Computed values

| crystal | case | theory | remark | barrier to permeation (highest point of the easiest path through the glass, relative to the free gas, median over 5 cells) [eV] | barrier to diffusion (highest point of the easiest path through the glass, relative to the lowest site, median over 5 cells) [eV] |
|---|---|---|---|---|---|
| organosilicate glass (SiCOH) with one methyl group to each Si (modelled as Si22C22O33H66) | one N2 molecule | r²SCAN on r²SCAN+rVV10 geometries | not checked against measurements; the glass is a bond-switching model; in some cells what the saddle joins is unconfirmed, or a lower path may be missing, or the top is approximate, as no saddle converged, or the gas only turns or shifts at the saddle, or one of the path's saddles is unconfirmed, so the barrier may be too low | 0.42 | 0.43 |